When the (001) facet of monoclinic Ga2Tl2Ti7B8 in Pm is calculated with r²SCAN, the surface energy σ is 0.7 J/m2.
We ran r²SCAN+rVV10 on the (111) facet of cubic K3SbS3 in P2_13 and found that its surface energy σ is 0.4 J/m2.